According to r²SCAN-D4/SMD//B3LYP-D4 with 12 explicit outer waters, the aqueous acid–base equilibrium [InCl3(H2O)3] ⇌ H⁺ + [InCl3(OH)(H2O)2]⁻ (remark: the same calculation in ωB97M-V/SMD missed its lab check; the method's mean absolute error on like measurements is 2.6 log units) has an acid dissociation constant (pKa) at 25 °C of 2.3.

At the r2SCAN meta-GGA level, an O atom (neighbours In at 2.08 Å (which has 4 O), In at 2.09 Å (4 O), In at 2.18 Å (6 O); 2.89 Å from the defect) at an O vacancy holding one H (charge 0; as H on metal; the missing O was bonded to 2 In and 1 Ga; nearest metals In at 2.0 Å, In at 2.1 Å, In at 3.4 Å, In at 3.5 Å and In at 3.7 Å) in In-Ga-O in the amorphous phase (In:Ga at. ratio 3:1) (remark: not checked against measurements; a learned potential made the glass; this form is never the stable one in HSE06) shows a ¹⁷O isotropic hyperfine coupling constant of -98.0 MHz, a ¹⁷O hyperfine tensor eigenvalue closest to zero of -72.0 MHz, a principal value of A(¹⁷O) with the second-largest magnitude of -73.0 MHz and a principal ¹⁷O hyperfine coupling constant of largest magnitude of -148 MHz.